DFT results

## orthorhombic Sc3TaO7 (C2221)
MACE-MPA-0+D3(BJ) (machine-learned potential) results
volume per atom: 11.7 Å3/atom

## hexagonal ZrBeSi(11-20) surface (P63/mmc), 5.6 Å thick layer
GGA-PBEsol results
surface energy per unit area: 2.52 J m⁻²